Relaxed structures from a DFT study of gaseous Nb(iPr)Cl4; name: tetrachloro(isopropyl)niobium

They can include metastable forms and fragments. An ion may have rearranged or come apart. Learned potentials proposed many of the starting structures.

The neutral form of Nb(iPr)Cl4 (3 C, 4 Cl, 7 H and 1 Nb atoms, singlet), relaxed in ωB97X-D3(BJ):
15
pbc="F F F"
Nb 0.989 0.154 1.371
C -1.732 0.148 -0.23
C -0.323 -0.438 -0.211
C 0.497 -0.14 -1.473
H -2.348 -0.409 -0.958
H -1.728 1.207 -0.521
H -2.228 0.068 0.75
H -0.397 -1.527 -0.076
H 0.62 0.943 -1.629
H -0.026 -0.547 -2.355
H 1.495 -0.607 -1.449
Cl 1.765 -2.031 1.348
Cl 3.095 0.905 0.908
Cl 0.163 2.284 1.061
Cl 0.158 -0.009 3.464

The cation of Nb(iPr)Cl4 (3 C, 4 Cl, 7 H and 1 Nb atoms, charge +1, doublet), relaxed in ωB97X-D3(BJ):
15
pbc="F F F"
Nb 1.75 0.385 1.116
C -1.7 0.078 0.401
C -0.504 -0.532 -0.251
C -0.282 -0.276 -1.704
H -2.594 -0.439 -0.002
H -1.815 1.143 0.149
H -1.727 -0.054 1.491
H -0.187 -1.517 0.128
H -0.379 0.79 -1.961
H -1.084 -0.805 -2.258
H 0.672 -0.667 -2.083
Cl 0.927 2.257 0.269
Cl 3.51 1.222 2.158
Cl 0.681 -0.549 2.809
Cl 2.733 -1.035 -0.261

The anion of Nb(iPr)Cl4 (3 C, 4 Cl, 7 H and 1 Nb atoms, charge -1, doublet), relaxed in ωB97X-D3(BJ):
15
pbc="F F F"
Nb 1.032 0.189 1.329
C -1.743 0.135 -0.24
C -0.337 -0.459 -0.188
C 0.482 -0.161 -1.451
H -2.342 -0.348 -1.038
H -1.715 1.217 -0.438
H -2.278 -0.009 0.713
H -0.407 -1.553 -0.058
H 0.622 0.924 -1.591
H -0.032 -0.548 -2.352
H 1.479 -0.633 -1.421
Cl 1.887 -2.075 1.45
Cl 3.176 0.952 0.734
Cl 0.188 2.442 1.146
Cl -0.013 -0.071 3.404

The neutral form of Nb(iPr)Cl3 (3 C, 3 Cl, 7 H and 1 Nb atoms, doublet), relaxed in ωB97X-D3(BJ):
14
pbc="F F F"
Nb -1.1 0.279 1.443
C 0.779 1.126 -0.805
C -0.123 -0.031 -0.375
C 0.525 -1.407 -0.52
H 1.7 1.14 -0.2
H 1.078 1.022 -1.863
H 0.285 2.104 -0.695
H -1.078 0 -0.959
H 1.429 -1.476 0.106
H 0.832 -1.591 -1.565
H -0.156 -2.221 -0.226
Cl -2.589 -1.447 1.657
Cl -2.296 2.215 1.19
Cl 0.715 0.289 2.811

The cation of Nb(iPr)Cl3 (3 C, 3 Cl, 7 H and 1 Nb atoms, charge +1, singlet), relaxed in ωB97X-D3(BJ):
14
pbc="F F F"
Nb -0.945 0.457 1.217
C 0.655 1.082 -0.661
C -0.208 -0.185 -0.576
C 0.524 -1.525 -0.519
H 1.727 0.841 -0.629
H 0.414 1.688 -1.544
H 0.525 1.81 0.189
H -1.035 -0.182 -1.31
H 1.236 -1.575 0.321
H 1.101 -1.663 -1.447
H -0.186 -2.359 -0.431
Cl -2.313 -1.188 1.748
Cl -2.174 2.274 0.915
Cl 0.679 0.525 2.728

The anion of Nb(iPr)Cl3 (3 C, 3 Cl, 7 H and 1 Nb atoms, charge -1, triplet), relaxed in ωB97X-D3(BJ):
14
pbc="F F F"
Nb -0.241 0.432 1.785
C 0.293 -1.439 -0.586
C -0.412 -0.105 -0.313
C 0.137 1.016 -1.204
H 0.221 -1.744 -1.651
H -0.131 -2.255 0.023
H 1.369 -1.373 -0.343
H -1.497 -0.226 -0.521
H 0.059 0.774 -2.284
H 1.206 1.2 -0.992
H -0.398 1.967 -1.038
Cl -1.23 -1.401 2.966
Cl 2.11 0.689 2.164
Cl -1.486 2.465 1.995
